DFT results

formula & symmetry & theory & remark & result \\
\hline
Sr2MgSnO5 & Cmc21 & r²SCAN & - & bulk modulus 70 GPa \\
cubic RhPdP & F4̄3m & r²SCAN & - & volume 15 Å³ per atom \\
orthorhombic Cr₂Ni₃B₆ & Amm2 & r²SCAN & - & nearest neighbours (B–B) 1.73 Å; nearest neighbours (Ni–B) 2.08 Å; nearest neighbours (Cr–B) 2.09 Å \\
tetragonal CaMg₃Pd₄ & P4/mmm & r²SCAN & metallic, and in good metals electrons carry most of the heat & bulk over shear modulus 4.92; longitudinal sound speed 4.12 km/s; transverse sound speed 1.65 km/s; mean sound speed 1.87 km/s; Debye temperature 216 K; minimum lattice thermal conductivity 0.62 W/(m K) \\